Computed values

* bare (100) face of TiN vs. amorphous Al2O3 with 7.2 OH per nm², initial uptake of bis(cyclopentadienyl)dihydridomolybdenum after the inhibitor (dimethylamino)trimethylsilane (100 Pa; a full layer wherever it stays), precursor gas at 10 Pa: transition-state theory on optB88-vdW//r2SCAN+rVV10 (no better than guessing on published processes) (remark: r2SCAN+rVV10 missed its lab check on sticking probabilities; first steps on ideal surfaces, not a film's selectivity; one patch of a glass that a learned potential made; the slab has a lower form; this approach missed its lab check on selectivity) log10(rate on TiN(100) / rate on Al2O3) at 150 °C 36.1